- InP, complex of a P-on-In antisite and a P-on-In antisite, charge -1, spin 1/2, about C1 symmetry, nucleus: P with 2 P at 2.23 to 2.24 Å, part of the defect and with the most spin: hybrid DFT (HSE06) (remark: this charge is never the stable one; the isotropic part lacks core polarization) isotropic ³¹P hyperfine coupling constant 584 MHz, axial hyperfine parameter b of phosphorus-31 (with A∥ = a + 2b) 142 MHz
- GaP, complex of a Si-for-Ga substitution and an O-for-P substitution, charge -1, spin 1/2, about C1 symmetry, nucleus: P with 4 Ga at 2.35 to 2.57 Å, 5.22 Å from the atom with the most spin: r2SCAN on HSE06 geometries (remark: this charge is never the stable one; the isotropic part lacks core polarization) isotropic ³¹P hyperfine coupling constant 303 MHz, axial hyperfine parameter b of phosphorus-31 (with A∥ = a + 2b) 9.79 MHz
- 4H-SiC, complex of a P-for-C substitution and a B-for-C substitution, 4H polytype, charge +1, spin 1/2, on the quasi-cubic site of C and the quasi-cubic site of C, about C1 symmetry, nucleus: P with 4 Si at 2.15 to 2.17 Å, part of the defect, 3.02 Å from the atom with the most spin: r2SCAN on HSE06 geometries (remark: the isotropic part lacks core polarization) isotropic ³¹P hyperfine coupling constant 86.6 MHz, axial hyperfine parameter b of phosphorus-31 (with A∥ = a + 2b) 37.1 MHz